r2SCAN+rVV10 gives NbRaRbS4 (No. 11) a calculated Eg of 2.61 eV. r2SCAN gives Ca2P3Pd6 (No. 189) a formation energy of -0.86 eV atom⁻¹.